Calculated properties

Formula  Symmetry  System  Method  Elastic strain energy [meV/atom]  Uniaxial stress (tension positive) [GPa]
VNbO₄  No. 65  uniaxial strain ε = +3% along [010]  PET-OMat-S (machine-learned potential)  7.328  6.409
silver tantalate  No. 167  uniaxial strain ε = +1.5% along [11̄00]  GGA-PBEsol  1.482  2.794